Calculated properties

Compound	Symmetry	Functional	Lowest optical phonon at the zone centre (negative if imaginary) [cm⁻¹]
trigonal ordered CdS₀.₅Te₀.₅	P3m1	PET-OMat-S (machine-learned potential)	33.64
rhombohedral GaPbPd₅	R3m	SevenNet-l3i5 (machine-learned potential)	46.85